Computed values

bare W(110) slab, tetrakis(tert-butoxo)hafnium adsorbed on a full inhibitor layer of butanal (bound by butanal → C4H7O* + ½ H2; 4.0 per nm²), surface cell area 1.48 nm², p = 10 Pa / transition-state theory on r2SCAN+rVV10 (remark: not checked against measurements; with estimated vibrations) / log10 of the equilibrium fractional coverage by the intact molecule at 250 °C, ignoring reactions: -10.3